DFT results

formula; symmetry; case; functional; formation energy [eV]
Ca₃CuPt₃; Cmcm; neutral Cu monovacancy, pure-element reservoirs, 42-atom supercell; r²SCAN; 0.93